Calculated properties

1. orthorhombic YbI2 (space group Pnnm): SOGGA11-X (remark: 4f levels left out) calculated min. direct gap 6.302 eV
2. monoclinic Bi3Cu3Te5Se (space group Cm): HSE06 (remark: doubtful: the cells may differ in a second way, such as a distortion that only some of them made, so their differences needn't come from the stated change) calculated min. direct gap 0.819 eV
3. FeSbP (space group Pmn21): mTASK (remark: doubtful: the gap is so narrow that the bands may be crossed or inverted) calculated min. direct gap 0.750 eV
4. Pb2Sn2S3Te (space group Cm): HSE06 calculated min. direct gap 0.353 eV